Calculations on a (100) slab of monoclinic FeSbSe in P21/c, no. 14 (no spin) with r2SCAN+rVV10 yield a γ_surf of 1.32 J m-2. Calculations on a (02-21) slab of trigonal LiNi2Sn2 in P-3m1, no. 164 (no spin) with r²SCAN yield a γ_surf of 1.08 J m-2. Calculations on a (101) slab of tetragonal Ag2MgGeS4 in I-4, no. 82 with r2SCAN+rVV10 yield a γ_surf of 0.59 J m-2. With r²SCAN, we obtain for the (001) surface of La3BeN3 in P4/mmm a γ_surf of 0.95 J m-2. Calculations on the (010) surface of Hg6Si2O7 in C2/m with r²SCAN yield a γ_surf of 0.25 J m-2. With r²SCAN, we obtain for the (103) surface of Ta3Re4Al in I4/mmm a γ_surf of 3.48 J m-2. With PBEsol, we obtain for the (10-11) surface of ThRuZnH2 in P63/mmc a γ_surf of 1.39 J m-2. Calculations on a (001) slab of tetragonal Hg2SiTe4 in I-4, no. 82 with r2SCAN+rVV10 yield a γ_surf of 0.33 J m-2. With r²SCAN, we obtain for a (111) slab of tetragonal Ba2SrLaRu2Nb2O12 in P42/nnm, no. 134 a γ_surf of 1.28 J m-2. With r²SCAN, we obtain for a (110) slab of orthorhombic Pa3O in Immm, no. 71 a γ_surf of 1.46 J m-2. Calculations on a (10-10) slab of hexagonal ScAl3C3 in P63/mmc, no. 194 with r2SCAN+rVV10 yield a γ_surf of 2.74 J m-2. With r²SCAN, we obtain for the (221) surface of FeAl3 in P42/mnm (no spin) (remark: may be polar) a γ_surf of 2.01 J m-2.